DFT results

RPBE predicts that N grain-boundary diffusion in fcc Rh along the Σ5 (310)[001] symmetric tilt boundary (remark: the same calculation in r2SCAN missed its lab check) has a migration barrier of the interstitial N (along [001]) of 0.55 eV and a migration barrier of the interstitial N (along [1-30]) of 0.87 eV.

DFT (PBEsol) predicts that N diffusion along the coherent interface of Rh(111) with Ru(0001) (matched at 1:1 surface cells, rotated by 0°, Ru strained by -0.6% and -0.6%) (remark: the same calculation in r2SCAN missed its lab check; an idealized interface) has a migration barrier of the interstitial N (along [-101]) of 1.39 eV and a migration barrier of the interstitial N (along [1-21]) of 1.39 eV.